First-principles data

## Hf6Ag5Au in Cmm2
PET-OMat-S (machine-learned potential) results
remark: without LO-TO splitting
highest Γ-point phonon frequency: 159 1/cm

## Cr₄Mg in #87
r2SCAN+rVV10 results
remark: doubtful: it includes the strain energy of another functional's geometry
E_form: 0.56 eV per atom

## HfSSe in #156, pressurized to 0.5 GPa
LDA results
mean atomic volume: 21.6 A^3/atom

## Mg₂Cd₃Se₃Te₂ in #160, -1.2% uniaxial strain parallel to [0001]
HSE06 results
mean atomic volume: 30.4 A^3/atom

## Pd4AuIn in C2/m, at 3 GPa
r2SCAN results
largest In–ligand distance in the first coordination shell: 2.866 Å
(V − V_0)/V_0: -1.750 %

## Sr₄Mg₄Si₃Ge in #6
PET-OMAD-S (machine-learned potential) results
mean atomic volume: 24.8 A^3/atom

## B₃GaAs₄ in #156
r2SCAN results
mean atomic volume: 15.7 A^3/atom

## CaCd₂PdPt in #63
r2SCAN results
lowest optical-branch frequency at the BZ center (negative for an imaginary mode): 30.78 1/cm

## FrKI2 in R-3m, -1.5% biaxial strain in the (0001) plane
DD-r2SCANH results
theoretical E_g (direct): 6.161 eV

## La₂IrTe in #166
r2SCAN results
density of electronic states g(E) within roughly 0.2 eV on either side of the Fermi level: 0.649 states/eV per atom
average v_F: 4.158 10⁵ m/s

## RhPt2Al2 in P-3m1
r2SCAN+SOC results
mean atomic volume: 15.0 A^3/atom

## K2HfTeO6 in Fm-3m
LDA results
remark: doubtful
m_h* (harmonic average over directions): 1.389 m₀

## gallium trihydride in #71
r2SCAN+D3(BJ) results
mass per unit volume: 3.348 g/cm3
unit-cell edge length a: 2.623 Å
unit-cell edge length c: 8.045 Å

## K₂AuBr₃Cl in #38
optB88-vdW results
remark: doubtful: it includes the strain energy of another functional's geometry
E_form: -1.38 eV per atom

## In3O4I in P4/mmm, on the lattice of Bi3O4I
HSE06 results
theoretical E_gap: 0.00 eV

## AgGa₄AlS₈ in #111
HSE06 results
E_form: -0.82 eV per atom